Compound & Space group & Method & Mean atomic volume [Å³ per atom] \\
\hline
rhombohedral Mg$_2$InGa$_3$O$_8$ & R-3m & PET-OMAD-S (machine-learned potential) & 11.1 \\
SrCdIn2Ge & I4mm & r2SCAN+SOC & 26.5 \\
orthorhombic InAl$_3$P$_3$As & Pmm2 & DFT-r2SCAN & 22.3 \\
orthorhombic Cd$_2$Mg$_2$SSe$_3$ & Amm2 & CAM-B3LYP & 26.7 \\